With DFT (PBEsol), we obtain for Ga2NP in #156 a volume of 15.5 Å³ per atom.